Computed values

Q: What does optB88-vdW give for F(i)^0 in RbSbTe2 (R-3m) (28-atom cell, from the pure elements) (remark: doubtful: it includes the strain energy of another functional's geometry)?
A: The energy of formation is -2.8 eV.

Task: estimate the vdW-DF3-opt1 result for YPd6Ga4 (P-6m2).
Answer: DOS near EF (about ±0.4 eV) 0.410 states/eV per atom

Q: What does r2SCAN give for a neutral C-on-N antisite (site 3 of 3) in Zr4CN3 (P-1) (32-atom cell, from the pure elements)?
A: The energy of formation is 1.5 eV.

Q: What does PBEsol give for BiInO2(11-20) surface (R-3m) (8.4 Å film)?
A: The surface energy σ is 0.9 J m-2.

Q: What does GW (G0W0@PBEsol) give for Al2B3N6Sc (P31m)?
A: The calculated band gap is 4.9 eV.

Q: What does r2SCAN+D4 give for a neutral Ga vacancy (next to 1 Ga, 2 S and 1 Se) in In2Ga2SSe3 (Pm) (32-atom cell) (remark: doubtful: the moment doesn't fit the electron count, so bands are partly filled on this k-mesh)?
A: The net μ_spin per cell is 0.832 μ_B and the largest local spin magnetic moment μ_spin is 0.124 μ_B.

Task: estimate the SevenNet-l3i5 (machine-learned potential) result for Fe2Mn2Ni5Pd (Pmmm).
Answer: elastic-constant Debye temperature TD 342.2 K

Q: What does HISS give for BrCl5Cs2Ge(100) surface (I4mm) (11.0 Å film)?
A: The calculated minimum direct band gap is 3.861 eV.

Q: What does LDA give for Br6Rb2Te(101) surface (I4/m) (18.6 Å film) (remark: doubtful: it includes the strain energy of another functional's geometry)?
A: The surface energy σ is 0.1 J m-2.

Task: estimate the HSE06 result for Cu4Y3Zn2(110) surface (C2/m) (3.9 Å film).
Answer: work function Φ 2.9 eV

Q: What does HSE06 give for P substituting for V in NdVO4 (I41/amd) (1 in 6)?
A: The net μ_spin per cell is 18 μ_B and the largest local spin magnetic moment μ_spin is 2.900 μ_B.

Q: What does BEEF-vdW give for a neutral Hf vacancy (next to 4 C and 2 N) in Hf5C4N (C2/m) (30-atom cell, from the pure elements) (remark: doubtful: it includes the strain energy of another functional's geometry)?
A: The energy of formation is 7.2 eV.

Q: What does LDA give for C2CrO6Rb (R-3)?
A: The largest local spin magnetic moment μ_spin is 2.994 μ_B.

Q: What does HSE06 give for INaNiO6(11-20) surface (P312) (7.4 Å film)?
A: The calculated band gap is 2.7 eV.

Q: What does rMGGAC give for Co5Ir2Rh3 (P3m1)?
A: The DOS near EF (about ±0.4 eV) is 1.032 states/eV per atom, the spin polarization near the Fermi level is -19.40 % and the largest local spin magnetic moment μ_spin is 2.210 μ_B.

Task: estimate the HSE06 result for V(As)^0 (site 3 of 4) in Al3As4In4Sb3 (Imm2) (28-atom cell, from the pure elements) (remark: doubtful: it includes the strain energy of another functional's geometry).
Answer: energy of formation 2.7 eV